DFT results

r2SCAN meta-GGA predicts that a Ga atom (bonded to 4 O at 1.81 to 1.87 Å) in low-density non-crystalline InGaZnO4 (mass density 4.75 g/cm³) (quenched structure 2, no defects) (remark: such values missed their lab check; a learned potential made the glass) has a C_Q(⁷¹Ga) of 15.4 MHz and an EFG asymmetry parameter η of 0.37.